Simulation summary

A defect pair of the carbon vacancy and the silicon vacancy (VC–VSi) in 4H-CSi (on the hexagonal site of Si and the quasi-cubic site of C, net spin 1 μB at charge +1 and 2 μB at charge 0) was studied in HISS (remark: the spin is unsure; may be a broken-symmetry spin state; such values missed their lab check), where its Franck–Condon energy EFC in final charge state +1, from the ground-state geometry of initial charge state 0 equals 0.29 eV, its S (q = +1, from the q = 0 geometry) equals 4.4, its accepting-mode phonon energy ħΩ for charge state +1, along the +1/0 configuration coordinate equals 55 meV, its Franck–Condon energy EFC in final charge state 0, from the ground-state geometry of initial charge state +1 equals 0.29 eV, its S (q = 0, from the q = +1 geometry) equals 4.4 and its accepting-mode phonon energy ħΩ for charge state 0, along the +1/0 configuration coordinate equals 55 meV.
A defect pair of an arsenic substitutional on nitrogen and the gallium vacancy (AsN–VGa) in wurtzite GaN (P63mc, No. 186) (net spin 0 μB at charge -1 and 1 μB at charge -2) was studied in r2SCAN (remark: the same atoms are lower as another defect; one charge is never the lowest (negative U); such values missed their lab check), where its Franck–Condon energy EFC in final charge state -1, from the ground-state geometry of initial charge state -2 equals 0.47 eV, its S (q = -1, from the q = -2 geometry) equals 14, its accepting-mode phonon energy ħΩ for charge state -1, along the -1/-2 configuration coordinate equals 27 meV, its Franck–Condon energy EFC in final charge state -2, from the ground-state geometry of initial charge state -1 equals 0.54 eV, its S (q = -2, from the q = -1 geometry) equals 16 and its accepting-mode phonon energy ħΩ for charge state -2, along the -1/-2 configuration coordinate equals 28 meV.
Within HSE06, a defect pair of a germanium substitutional on silicon and the nitrogen vacancy (GeSi–VN) in β-N4Si3 (on the N site with 3 Si neighbours at a mean 1.74 Å, net spin 1 μB at charge -2 and 0 μB at charge -3, in a metastable form at charge -3) (remark: such values missed their lab check) is found to have a Franck–Condon energy EFC in final charge state -2, from the ground-state geometry of initial charge state -3 of 1.06 eV, a S (q = -2, from the q = -3 geometry) of 24, an accepting-mode phonon energy ħΩ for charge state -2, along the -2/-3 configuration coordinate of 38 meV, a Franck–Condon energy EFC in final charge state -3, from the ground-state geometry of initial charge state -2 of 0.97 eV, a S (q = -3, from the q = -2 geometry) of 24 and an accepting-mode phonon energy ħΩ for charge state -3, along the -2/-3 configuration coordinate of 34 meV.
A defect pair of a lithium substitutional on zinc and the indium vacancy (LiZn–VIn) in monoclinic GaInO4Zn (P2/m, No. 10) (with its cations ordered, on the In site with 6 O neighbours at a mean 2.19 Å, net spin 2 μB at charge 0 and 1 μB at charge -1) was studied in DD-r²SCAN (remark: the same atoms are lower as another defect; such values missed their lab check), where its Franck–Condon energy EFC in final charge state 0, from the ground-state geometry of initial charge state -1 equals 1.17 eV, its S (q = 0, from the q = -1 geometry) equals 37, its accepting-mode phonon energy ħΩ for charge state 0, along the 0/-1 configuration coordinate equals 27 meV, its Franck–Condon energy EFC in final charge state -1, from the ground-state geometry of initial charge state 0 equals 1.29 eV, its S (q = -1, from the q = 0 geometry) equals 36 and its accepting-mode phonon energy ħΩ for charge state -1, along the 0/-1 configuration coordinate equals 32 meV.
A phosphorus substitutional on oxygen (PO) in alpha-quartz O2Si (net spin 1 μB at charge +4 and 0 μB at charge +3, in a metastable form at charge +4) was studied in r2SCAN (remark: it has rearranged away from the named sites; one charge is never the lowest (negative U); an unsure charge correction; one charge would lose its carrier to a band; from an extrapolated curve; such values missed their lab check), where its Franck–Condon energy EFC in final charge state +4, from the ground-state geometry of initial charge state +3 equals 1.98 eV.
Within r2SCAN, a rhodium interstitial defect (Rh_i) in monoclinic HfO2 (P21/c, No. 14) (net spin 0 μB at charge +1 and 1 μB at charge 0) (remark: one charge is never the lowest (negative U); such values missed their lab check) is found to have a Franck–Condon energy EFC in final charge state +1, from the ground-state geometry of initial charge state 0 of 1.58 eV, a S (q = +1, from the q = 0 geometry) of 66, an accepting-mode phonon energy ħΩ for charge state +1, along the +1/0 configuration coordinate of 21 meV and an accepting-mode phonon energy ħΩ for charge state 0, along the +1/0 configuration coordinate of 20 meV.
A defect pair of zinc at a substitutional site and a nickel interstitial defect (Zn_Si–Ni_i) in Si-I (net spin 2 μB at charge 0 and 1 μB at charge -1) was studied in HISS (remark: the spin is unsure; such values missed their lab check), where its Franck–Condon energy EFC in final charge state 0, from the ground-state geometry of initial charge state -1 equals 0.13 eV, its S (q = 0, from the q = -1 geometry) equals 7.6, its accepting-mode phonon energy ħΩ for charge state 0, along the 0/-1 configuration coordinate equals 17 meV, its Franck–Condon energy EFC in final charge state -1, from the ground-state geometry of initial charge state 0 equals 0.13 eV, its S (q = -1, from the q = 0 geometry) equals 7.1 and its accepting-mode phonon energy ħΩ for charge state -1, along the 0/-1 configuration coordinate equals 18 meV.